DFT results

Nd2MnRePb2 in P-4m2 / PET-OMat-S (machine-learned potential) / bulk modulus B0: 68 GPa
Cu2MnTiS4 in Fmm2, lattice parameters set to Cu2MnZrS4 values / PBEsol / bulk modulus B0: 66 GPa
Co2Pt2Cu in Imm2 / EAM (force field) / bulk modulus B0: 194 GPa
V3Mo3Ge2 in Pmm2 / MACE-MPA-0 (machine-learned potential) / bulk modulus B0: 202 GPa
Al4GaAs5 in I-4 / PBEsol / bulk modulus B0: 72 GPa
In6AlAs2Sb5 in Cm / SevenNet-0 (machine-learned potential) / bulk modulus B0: 40 GPa
CoPt2Cu in P4/mmm / EAM (force field) / bulk modulus B0: 214 GPa
FeCo2In in P4/mmm / MACE-MPA-0 (machine-learned potential) / bulk modulus B0: 169 GPa